Simulation summary

elementary step Co(cyclo[CCHCHCHCH])* → Co* + cyclo[CCHCHCHCH]* over CoSi₂(111) with Si termination / harmonic transition-state theory on r2SCAN+rVV10//rev-vdW-DF2 (remark: the same calculation in rev-vdW-DF2 missed its lab check on barriers; no saddle was found on the path) / log10(kf/s⁻¹) at 200 °C 3.7 / log10(kf/s⁻¹) at 300 °C 5.6 / log10(kf/s⁻¹) at 400 °C 7.0 / log₁₀(k_−1/s⁻¹), reverse step, per site with θ = 1 for each reacting adsorbate, T = 300 °C 7.9
bond scission in CCC* to give C2* and C* on a δ-Ni₂Si(100) slab terminated by Ni atoms (bulk cell with b < a < c) / harmonic transition-state theory on optB88-vdW//rev-vdW-DF2 (remark: the same calculation in rev-vdW-DF2 missed its lab check on barriers; the surface itself rearranges) / log10(kf/s⁻¹) at 200 °C -2.5 / log10(kf/s⁻¹) at 300 °C 0.3 / log10(kf/s⁻¹) at 400 °C 2.2 / log₁₀(k_−1/s⁻¹), reverse step, per site with θ = 1 for each reacting adsorbate, T = 300 °C 1.9
reaction Sc(Me-amd)* + H* → Sc* + HMe-amd* on Al/Sc-terminated Al3Sc(111), HMe-amd: N,N'-dimethylacetamidine, Me-amd: N,N'-dimethylacetamidinate / harmonic transition-state theory on RPBE//rev-vdW-DF2 (remark: the saddle is only one stage's, and another may be higher; the barrier may be too low, as DFT didn't follow the whole path; DFT didn't follow the whole path) / 200 °C forward rate constant per site at unit coverages, log10(k/s⁻¹) -16.7 / 300 °C forward rate constant per site at unit coverages, log10(k/s⁻¹) -11.8 / 400 °C forward rate constant per site at unit coverages, log10(k/s⁻¹) -8.4 / log₁₀(k_−1/s⁻¹), reverse step, per site with θ = 1 for each reacting adsorbate, T = 300 °C 10.3
surface reaction CH₃CH₂OH_ads → CH₂CH₂OH_ads + H_ads on Rh(111) with 9.9 × 10¹⁴ cm⁻² of preadsorbed CO, simulation cell of 1.01 nm² in the surface plane / harmonic transition-state theory on rev-vdW-DF2 (remark: this method missed its lab check on clean surfaces' barriers) / log10(kf/s⁻¹) at 200 °C 3.9 / log10(kf/s⁻¹) at 300 °C 5.3 / log10(kf/s⁻¹) at 400 °C 6.4 / log₁₀(k_−1/s⁻¹), reverse step, per site with θ = 1 for each reacting adsorbate, T = 300 °C 10.1
reaction Ni(acac)2* → Ni(CH3C(O)CC(CH3)O)(acac)* + H* on Al/Ni-terminated NiAl(110) precovered with 1.8 acac per nm², 1.64 nm² cell, acac: acetylacetonate / harmonic transition-state theory on rev-vdW-DF2 (remark: this method missed its lab check on clean surfaces' barriers; may be too fast, as any rise to the separated fragments isn't counted) / log10(kf/s⁻¹) at 200 °C 4.3 / log10(kf/s⁻¹) at 300 °C 5.8 / log10(kf/s⁻¹) at 400 °C 7.0 / log10 of the probability of reaction per impinging gas molecule at 300 °C, provided the layer does not block it -0.1
reaction Me-amd* → CH3NC(CH2)NCH3* + H* on Ru(10-11), Me-amd: N,N'-dimethylacetamidinate / harmonic transition-state theory on RPBE//rev-vdW-DF2 / log10(kf/s⁻¹) at 200 °C 5.6 / log10(kf/s⁻¹) at 300 °C 6.9 / log10(kf/s⁻¹) at 400 °C 7.8 / log₁₀(k_−1/s⁻¹), reverse step, per site with θ = 1 for each reacting adsorbate, T = 300 °C 6.2
reaction Mo(N(CH3)2)4* → Mo(CH3NCH2)(N(CH3)2)3* + H* on Mo(110) precovered with 3.4 N(CH3)2 per nm², simulation cell of 1.75 nm² in the surface plane / harmonic transition-state theory on optB88-vdW//rev-vdW-DF2 (remark: the same calculation in rev-vdW-DF2 missed its lab check on clean surfaces' barriers; the barrier may be too low, as DFT didn't follow the whole path; may be too fast, as any rise to the separated fragments isn't counted) / log10(kf/s⁻¹) at 200 °C 11.3 / log10(kf/s⁻¹) at 300 °C 11.6 / log10(kf/s⁻¹) at 400 °C 11.8 / log10 of the probability of reaction per impinging gas molecule at 300 °C, provided the layer does not block it -4.2
elementary step CCCCC* + * → CCC* + C2* on Ir(111) / harmonic transition-state theory on optB88-vdW//rev-vdW-DF2 (remark: the same calculation in rev-vdW-DF2 missed its lab check on barriers) / log10(kf/s⁻¹) at 200 °C -6.1 / log10(kf/s⁻¹) at 300 °C -2.9 / log10(kf/s⁻¹) at 400 °C -0.6 / log₁₀(k_−1/s⁻¹), reverse step, per site with θ = 1 for each reacting adsorbate, T = 300 °C 2.3
elementary step CH₂CH* → CH₂* + CH* on NiSi(111) with mixed Ni/Si termination / harmonic transition-state theory on RPBE//rev-vdW-DF2 (remark: the barrier may be too low, as DFT didn't follow the whole path) / log10(kf/s⁻¹) at 200 °C -6.4 / log10(kf/s⁻¹) at 300 °C -3.0 / log10(kf/s⁻¹) at 400 °C -0.5 / log₁₀(k_−1/s⁻¹), reverse step, per site with θ = 1 for each reacting adsorbate, T = 300 °C 0.4
the reaction AlH(Me-amd)* → Al(Me-amd)* + H* on Al/Rh-terminated RhAl(110), Me-amd: N,N'-dimethylacetamidinate / harmonic transition-state theory on r2SCAN+rVV10//rev-vdW-DF2 (remark: the same calculation in rev-vdW-DF2 missed its lab check on barriers) / log10(kf/s⁻¹) at 200 °C 12.8 / log10(kf/s⁻¹) at 300 °C 12.9 / log10(kf/s⁻¹) at 400 °C 13.0 / log₁₀(k_−1/s⁻¹), reverse step, per site with θ = 1 for each reacting adsorbate, T = 300 °C 12.7
CH₃NCH* → CH₂NCH* + H* on the N-terminated ε-TaN(101̄1) surface / harmonic transition-state theory on optB88-vdW//rev-vdW-DF2 (remark: the same calculation in rev-vdW-DF2 missed its lab check on barriers) / log10(kf/s⁻¹) at 200 °C 0.0 / log10(kf/s⁻¹) at 300 °C 2.2 / log10(kf/s⁻¹) at 400 °C 3.7 / log₁₀(k_−1/s⁻¹), reverse step, per site with θ = 1 for each reacting adsorbate, T = 300 °C -2.6
the reaction CHOH* → CH* + OH* on Si-terminated hexagonal MoSi2(10-11) / harmonic transition-state theory on optB88-vdW//rev-vdW-DF2 (remark: the same calculation in rev-vdW-DF2 missed its lab check on barriers) / log10(kf/s⁻¹) at 200 °C 9.9 / log10(kf/s⁻¹) at 300 °C 10.4 / log10(kf/s⁻¹) at 400 °C 10.8 / log₁₀(k_−1/s⁻¹), reverse step, per site with θ = 1 for each reacting adsorbate, T = 300 °C -3.2
the reaction SiBr3* → SiBr2* + Br* on Si-terminated ZrSi2(021) (axes c < a < b) / harmonic transition-state theory on RPBE//rev-vdW-DF2 (remark: no saddle was found on the path) / log10(kf/s⁻¹) at 200 °C 9.4 / log10(kf/s⁻¹) at 300 °C 10.1 / log10(kf/s⁻¹) at 400 °C 10.7 / log₁₀(k_−1/s⁻¹), reverse step, per site with θ = 1 for each reacting adsorbate, T = 300 °C 3.1
loss of one H atom from adsorbed CH₂C(O)CHC(CH₂)O to the Co(0001) surface, leaving CH₂C(O)CHC(CH)O* and H* / harmonic transition-state theory on optB88-vdW//rev-vdW-DF2 (remark: the same calculation in rev-vdW-DF2 missed its lab check on barriers) / log10(kf/s⁻¹) at 200 °C 5.5 / log10(kf/s⁻¹) at 300 °C 6.9 / log10(kf/s⁻¹) at 400 °C 7.8 / log₁₀(k_−1/s⁻¹), reverse step, per site with θ = 1 for each reacting adsorbate, T = 300 °C 8.5
the reaction Ni(CH2CHCH2)2* → Ni(CH2CHCH2)(CH2CHCH)* + H* on Si-terminated NiSi2(111) / harmonic transition-state theory on optB88-vdW//rev-vdW-DF2 (remark: the same calculation in rev-vdW-DF2 missed its lab check on barriers) / log10(kf/s⁻¹) at 200 °C 0.1 / log10(kf/s⁻¹) at 300 °C 2.3 / log10(kf/s⁻¹) at 400 °C 3.9 / log₁₀(k_−1/s⁻¹), reverse step, per site with θ = 1 for each reacting adsorbate, T = 300 °C 3.3 / log10 of the reactive uptake coefficient per gas-surface collision at T = 300 °C 0.0
splitting of adsorbed SiIN(C(CH₃)(NCH₃))(CH₃) into surface-bound SiI and N,N'-dimethylacetamidinate fragments on the CsCl-type RuSi(110) face terminated by both ruthenium and silicon, Me-amd: N,N'-dimethylacetamidinate / harmonic transition-state theory on RPBE//rev-vdW-DF2 (remark: the saddle has no imaginary mode on a rigid slab) / log10(kf/s⁻¹) at 200 °C 6.0 / log10(kf/s⁻¹) at 300 °C 7.1 / log10(kf/s⁻¹) at 400 °C 7.9 / log₁₀(k_−1/s⁻¹), reverse step, per site with θ = 1 for each reacting adsorbate, T = 300 °C 9.6